Calculated properties

compound	space group	system	theory	perpendicular strain ε⊥ along the (0001) normal [%]
Bi3SbSeTe5	R3m, #160	biaxial ε∥ = +3%, (0001) plane	HSE06+D3	-3.336
Ga4B3As7	R3m	-1% biaxial strain in the (0001) plane	HSE	0.360
TiCu2Al	P63/mmc	+1.5% biaxial strain in the (0001) plane	r²SCAN	-0.719
ordered Sc4.5Al1.5N	P-3m1, #164	biaxial ε∥ = +3%, (0001) plane	r²SCAN	-1.154
GePb8C3	P3m1, #156	biaxial ε∥ = -0.5%, (0001) plane	r2SCAN+rVV10	0.156
K3TeO3F3	R3, #146	biaxial ε∥ = -1.5%, (0001) plane	HSE	1.805
BaLa2Ir	R-3m, #166	biaxial ε∥ = +0.5%, (0001) plane	r²SCAN	-0.306
Cd2Be4Se3Te3	P3m1, #156	biaxial ε∥ = +1.6%, (0001) plane	HSE	-0.790
CrP2Se6	R3, #146	biaxial ε∥ = +1.5%, (0001) plane	r2SCAN+rVV10	-0.628
Hg7Se5Te2	R3m	-0.75% biaxial strain in the (0001) plane	r²SCAN	0.667
LuAlB2O6	R-3	+1.6% biaxial strain in the (0001) plane	HSE	-1.397
TaSiC2	P3m1	+0.8% biaxial strain in the (0001) plane	r²SCAN	-0.538